1. PtS2Cl6 (P-1), under an applied pressure of 2 GPa: rVV10 minimum optical phonon frequency ω_min at the Γ point (imaginary modes negative) 65.78 cm-1
2. BaSrAsI (R3m), +1.6% (11-20) biaxial strain, out-of-plane dimension fixed: PBEsol minimum optical phonon frequency ω_min at the Γ point (imaginary modes negative) 48.90 cm-1
3. AgAlSiO4 (I-4): PET-MAD-S 1.6+D3(BJ) (machine-learned potential) minimum optical phonon frequency ω_min at the Γ point (imaginary modes negative) 74.21 cm-1, directionally averaged lattice thermal conductivity κ_L at 300 K 3.376 W/mK, κ_L perpendicular to c at 300 K 3.621 W/mK, κ_L,c(300 K) 2.886 W/mK, isotropic average of the lattice thermal conductivity tensor at 300 K in the absence of isotopic disorder 3.383 W/mK
4. Cs2Li2OIBr (I4mm): r2SCAN minimum optical phonon frequency ω_min at the Γ point (imaginary modes negative) -303.0 cm-1, mean electronic dielectric constant ε_∞ 3.314, n_∞ (orientational average) 1.820, birefringence Δn (n_e − n_o) 0.086
5. Ti2HgCl4 (C2/m), under an applied pressure of 0.5 GPa: r²SCAN+D3(BJ) minimum optical phonon frequency ω_min at the Γ point (imaginary modes negative) 13.61 cm-1
6. CrTiCN (R3m), under an applied pressure of 7.5 GPa: PBEsol minimum optical phonon frequency ω_min at the Γ point (imaginary modes negative) 195.3 cm-1
7. LiBaOH (P4/nmm): r²SCAN+D4 minimum optical phonon frequency ω_min at the Γ point (imaginary modes negative) 79.81 cm-1, mean electronic dielectric constant ε_∞ 3.941, n_∞ (orientational average) 1.985, birefringence Δn (n_e − n_o) 0.010
8. CaSiTeO6 (P-6c2), +3% [0001] uniaxial strain: PBEsol minimum optical phonon frequency ω_min at the Γ point (imaginary modes negative) 56.34 cm-1, mean electronic dielectric constant ε_∞ 3.449, n_∞ (orientational average) 1.857, birefringence Δn (n_e − n_o) -0.171